First-principles data

compound, space group, functional, remark, energy of mixing from Y2Si3N4O3 and Sc2Si3N4O3 in the P-421m structure [meV/atom]
ScYSi3N4O3, Cmm2, r2SCAN meta-GGA, doubtful: it includes the strain energy of another functional's geometry, 3.279